Computed values

Calculations on the (101) surface of TiHg (space group P4/mmm) (14.4 Å film) with HSE06 yield a density of states within about 0.2 eV of the Fermi level of 0.471 states/eV per atom, a spin polarisation near the Fermi level of -2.55 % and a largest spin moment on one atom of 1.522 μB.